DFT results

## Ca<sub>2</sub>InGa (P4/mmm, tetragonal)
DFT-r2SCAN results
reflectance dip wavelength: 480 nm
minimum reflectance of the dip: 47 %

## La<sub>5</sub>YSe<sub>6</sub> (C2/m, monoclinic)
r2SCAN+rVV10 results
450 nm reflectance: 16 %
550 nm reflectance: 29 %
633 nm reflectance: 43 %
650 nm reflectance: 50 %

## Cs<sub>3</sub>K<sub>2</sub>UO<sub>6</sub> (C2/m, monoclinic)
DFT-r2SCAN results
net magnetization: 0.08 μB/atom

## CoRh<sub>4</sub>Ga<sub>3</sub> (Pmmm, orthorhombic)
DFT-r2SCAN results
Rh–Ga nearest-neighbor distance: 2.53 Å
Co–Rh nearest-neighbor distance: 2.58 Å

## ScRuP (P-62m)
DFT-r2SCAN results
absolute value of the nuclear quadrupole coupling constant of ruthenium: 16.0 MHz
max. NQR freq. (Ru): 4.79 MHz

## La<sub>5</sub>PtSb<sub>2</sub> (Pbam, orthorhombic)
r2SCAN+rVV10 results
ratio of absorption cross-section to particle volume for a small sphere suspended in water at wavelengths of 400 to 700 nm: 20 μm²/μm³
ratio of absorption cross-section to particle volume for a small sphere suspended in water at wavelengths of 700 to 1350 nm: 8.5 μm²/μm³

## Sr<sub>2</sub>CuAgP<sub>2</sub> (P-6m2, hexagonal)
r2SCAN shifted to the HSE06 gap results
long-wavelength refractive index: 3.17
high-frequency dielectric constant: 10.0
index of refraction n for 589 nm light: 3.91
optical anisotropy Δn in the long-wavelength limit: 0.471
birefringence at 589 nm: 0.772
optical absorption edge at 1 μm⁻¹ (direct transitions only): 1.16 eV

## La<sub>2</sub>CoSnO<sub>6</sub> (P2<sub>1</sub>/c, monoclinic)
r2SCAN+U results
number of electrons in occupied 5s states per Sn atom: 0.6
occupied Sn 5s band center relative to the valence band maximum: -6.96 eV
number of electrons in occupied 5p states per Sn atom: 0.8
occupied Sn 5p band center relative to the valence band maximum: -4.32 eV
number of electrons in occupied 2p states per O atom: 5.0
occupied O 2p band center relative to the valence band maximum: -2.57 eV